Computed values

When the reaction MoO2Cl2* + H* → MoO2Cl* + HCl* on Si-terminated tetragonal MoSi2(112) precovered with 7.3 H per nm² (surface cell area 1.24 nm²) is calculated with r²SCAN+rVV10//rev-vdW-DF2 (remark: the same calculation in rev-vdW-DF2 missed its lab check on clean surfaces' barriers; the surface itself rearranges; the layer rearranges into a higher form than its reference, and a lower one may exist; an adsorbed state may be short-lived; it may split as it lands; the barrier may be far too high, as the path may not begin at the reactant's lowest pose), the E_act vs. separately adsorbed reactants is 2.64 eV.